Calculated properties

PBEsol+D3(BJ) predicts that a (11-20)-oriented rhombohedral AlH3 surface (space group R-3c, No. 167) (d_slab = 11.2 Å) has an ionization energy of 6.49 eV.
PBE0@PBE gives a (11-20)-oriented trigonal Cd2ZnS2Se surface (space group P3m1, No. 156) (d_slab = 6.2 Å) an ionization energy of 6.89 eV.
DFT-PBE predicts that a (110)-oriented film of AlAs (~12 Å thick) has an ionization energy of 5.31 eV.
DFT-r2SCAN predicts that a nanosheet of Pt3Se2S4 has an ionization energy of 6.37 eV.